bare W(110) versus amorphous SiO2 with 4.1 OH per nm², initial uptake of dichlorobis(cyclopentadienyl)hafnium after the inhibitor aniline (100 Pa; a full layer wherever it stays), precursor at 10 Pa | transition-state theory on r²SCAN+rVV10 (no better than guessing on published processes) (remark: this method missed its lab check on sticking probabilities; first steps on ideal surfaces, not a film's selectivity; one patch of a glass that a learned potential made; the limits are for a further step that takes 1 s or no time; the reference surface relaxed to a lower form; the slab has a lower form; this approach missed its lab check on selectivity; uptake on SiO2 may be too low; uptake on W(110) may be too high) | log10 uptake-rate ratio, W(110) over SiO2, at 150 °C (lower bound): 0.0 | log10(uptake rate on W(110) / uptake rate on SiO2) at 150 °C, upper limit: 2.0